Computed values

HSE06 on r2SCAN geometries predicts that an In atom (bonded to 5 O; 2.33 Å from the defect) at an O vacancy (charge +2; the missing O was bonded to 2 In, 1 Ga and 1 Zn; nearest metals In at 2.3 Å, In at 2.3 Å, Zn at 2.5 Å, Ga at 2.9 Å and Ga at 3.2 Å) in InGaZnO4 (amorphous) (remark: such values missed their lab check, which had only other elements; a learned potential made the glass) has a ¹¹⁵In quadrupole coupling C_Q (eQV_zz/h) of 97 MHz.